Simulation summary

Within r²SCAN, C₄CoSc₃ in Immm is found to have a density of 4.54 g/cm³, an energy above competing phases of -50 meV/atom, a cohesive energy of 6.44 eV/atom and a states at Fermi level of 0.26 per eV per atom.